Simulation summary

| compound | system | functional | remark | result |
|---|---|---|---|---|
| clean Mo(110) surface | surface Mo atom (bonded to 10 Mo, and to N of the adsorbate; 0.1 Å above the adsorbate-free surface's top heavy atom) beside intact adsorbed SiH3(NMe2), coverage 0.89 per nm² | r2SCAN+rVV10 | at best metastable, as a reacted form is lower | lower end of the Mo–Mo bond-length range 2.68 Å; Mo-Mo bond length (max) 3.22 Å; Mo–N(ads) bond length 2.30 Å |
| GaN(0001) with 75 % F coverage relative to top-layer Ga | ligand transfer F* + AlCl(CH3)2 → CH3* + AlFCl(CH3), which hands CH3 to a top Ga atom (originally bonded to 3 N and 3 F), 1.40 nm² cell | RPBE//r2SCAN+rVV10 | not checked against measurements; the polar slab has an unscreened field | reaction energy to the adsorbed products, referenced to the separated reactants, excluding desorption -2.71 eV; ΔE (separated reactants → separated products, most stable surface structure found) -1.03 eV |
| rutile (TiO2) | titanium-site palladium (Pd_Ti), charge +1, spin 1/2, about C1 symmetry, nucleus: Ti with 6 O at 1.80 to 2.16 Å, 2.16 Å from the atom with the most spin | PBEsol on HSE06 geometries | hardly checked against measurements for such a metal; a lower, rearranged state exists | A_iso(⁴⁷Ti) 1.57 MHz; A_dip(⁴⁷Ti) (A∥ = A_iso + 2A_dip) -0.09 MHz |
| aqueous reaction in which H2O2 oxidizes the germanium cluster model Ge(GeH3)2(OH)-H at its Ge–H bond | 3 further explicit waters, etchant at 1 mol/L, an alternative to the lowest path found, multistep oxidation | r2SCAN-D4/SMD//B3LYP-D4 | this method missed its lab check; ωB97M-V's barriers for Ge and SiGe are far above those from measured etch rates | Δ‡G at 25 °C (greatest increase from the reactants or any preceding local minimum) 120.5 kJ mol⁻¹ |
| iodine atom on Ru/Si-terminated RuSi(110) with the CsCl structure, precovered with O at 12.3 per nm² | 0.97 nm² cell | r2SCAN+rVV10//rev-vdW-DF2 | the same calculation in rev-vdW-DF2 missed its lab check on clean surfaces; the surface itself rearranges; the layer rearranges into a lower form than its reference; the layer has a lower arrangement that the search missed; the search may have missed a lower arrangement of the layer; may include a further rebuilding of the surface | adsorption energy E_ads (negative = bound) -2.39 eV; ΔE_ads relative to the clean surface (positive = weaker adsorption) 0.39 eV |
| initially bare (1-102) surface of α-Al2O3 after O → 2 Cl exchange at 0.8 O sites per nm² | 1.22 nm² cell | r2SCAN+rVV10 | - | VBM of the upper half of the slab vs. vacuum -6.98 eV; lowest unoccupied eigenvalue of the upper half of the slab, aligned to the vacuum level -2.33 eV |
| reaction AlH3(N(CH3)3)* → AlH2(N(CH3)3)* + H* on Al-terminated γ-TiAl(110) precovered with 6.6 I per nm² | 1.37 nm² cell | harmonic transition-state theory on r2SCAN+rVV10//rev-vdW-DF2 | the same calculation in rev-vdW-DF2 missed its lab check on clean surfaces' barriers; the surface itself rearranges; the layer rearranges into a higher form than its reference, and a lower one may exist; may include a further rebuilding of the surface; any barrier to entering the layer is left out; no saddle was found on the path; the slab's lower magnetic state isn't used; may be too fast, as any rise to the separated fragments isn't counted | log10 of the reactive sticking coefficient at 300 °C, neglecting site blocking by the layer 0.0 |
| Cl on O's site in amorphous Ga-Zn oxide (Ga:Zn = 1:5) | at an O site originally bonded to Ga at 1.82 Å, Zn at 1.94 Å, Zn at 2.07 Å, Zn at 2.11 Å | HSE06 (relaxed in HSE06) | a learned potential made the glass; not checked against measurements; one site in one model | Fermi level, counted upwards from the conduction band minimum, at which the ion takes two electrons and parts into a neutral O vacancy and a distant ion (charge +1) -0.32 eV |